r2SCAN+rVV10 gives C$_{11}$H$_{11}$Br$_2$NO$_5$ (P$\bar{1}$) an electron effective mass for density of states calculations of 8.1 m0, an effective DOS N$_c$ (T = 300 K) of 5.8e+20 cm⁻³, an energy separation to the next conduction band of 0.47 eV, a m$_h$ of 9.8 m0, a density of states effective mass of holes of 7.1 m0 and an effective valence band density of states (300 K) of 4.7e+20 cm⁻³.